Simulation summary

compound, case, method, remark, result
α-PbO2-type TiO2 with 2 Gd substituted for Ti and 1 O vacancy per 8 formula units, "lowest arrangement found, stress-free, space group P1", HSE06 on r²SCAN+rVV10 geometries, not checked against measurements; the α-PbO2-type cell is probably only metastable; the α-PbO2-type cell is partly reconstructed; the α-PbO2-type cell's phonons weren't tested; 4f levels left out, computed bandgap 4.60 eV
oxygen-doped wurtzite Al0.67Sc0.33N (6.25% of the anion sites) with 2.08% compensating cation vacancies, "stress-free, one quasi-random Al31Sc16N45O3 cell, uniform polarization reversal through the layered hexagonal structure", HSE06 on r²SCAN+rVV10 geometries, -, computed bandgap (at the transition state) 3.06 eV
antipolar orthorhombic (Pbca) Hf0.5Zr0.5O2 with Mg on 3.12% of the cation sites and compensating vacancies on 1.56% of the O sites, "clamped to the polar phase's (001) plane at 0% biaxial strain, in its own lowest orientation, one quasi-random Zr16Hf15MgO63 cell", HSE06 on r²SCAN+rVV10 geometries, not checked against measurements, computed bandgap (counting any defect levels) 5.42 eV
"O-deficient, Gd-doped monoclinic HfO2 (P21/c), 6.25% of cation sites holding Gd and 1.56% of O sites empty for charge neutrality", "clamped to the polar phase's (111) plane at +1% biaxial strain, in its own lowest orientation, one quasi-random Hf30Gd2O63 cell", GGA-PBEsol, not checked against measurements; the monoclinic phase is strongly distorted; 4f levels left out, computed bandgap (counting any defect levels) 4.18 eV